DFT results

When the (010) face of Sr₂MgPt₂Sn₃ [Cm] (t_film = 4.4 Å) is calculated with DFT-PBEsol, the D(E) averaged from about 0.2 eV below to about 0.2 eV above E_F is 0.573 states/eV per atom.
We ran DFT-PBEsol on a thin film exposing the (101̄0) face of Sc₃NiAl₃Si₂ (≈11-Å-thick layer, indices in the ordered crystal's lattice basis) and found that its D(E) averaged from about 0.2 eV below to about 0.2 eV above E_F is 0.364 states/eV per atom.
When a thin film exposing the (001) face of Au₃Cu₂ (thickness ≈ 13 Å, indexed as {111} in the underlying tetragonal cell, Pd substituted for the outermost Au) is calculated with HISS+SOC, the D(E) averaged from about 0.2 eV below to about 0.2 eV above E_F is 0.216 states/eV per atom.
We ran DFT-PBEsol on the (100) surface of MgNi2P2 [I4/mmm] (7.6 Å film) and found that its D(E) averaged from about 0.2 eV below to about 0.2 eV above E_F is 0.468 states/eV per atom.
We ran DFT-r2SCAN on CaCu2Si [P63/mmc] and found that its D(E) averaged from about 0.2 eV below to about 0.2 eV above E_F is 0.346 states/eV per atom.
We ran DFT (LDA) on the (0001) surface of Co3Ni [P63/mmc] (7.9 Å film) and found that its D(E) averaged from about 0.2 eV below to about 0.2 eV above E_F is 0.973 states/eV per atom, its spin polarization ratio near the Fermi energy is -62.98 % and its maximum site-projected spin moment is 1.643 μ_B.
We ran DFT-HSE06 on the (112̄0) face of rhombohedral Po (t_film = 11.9 Å) (remark: doubtful) and found that its D(E) averaged from about 0.2 eV below to about 0.2 eV above E_F is 0.463 states/eV per atom.
We ran DFT-PBEsol on the (100) face of Ru₃PtNi₂ [Pmma] (t_film = 5.6 Å) and found that its D(E) averaged from about 0.2 eV below to about 0.2 eV above E_F is 1.598 states/eV per atom.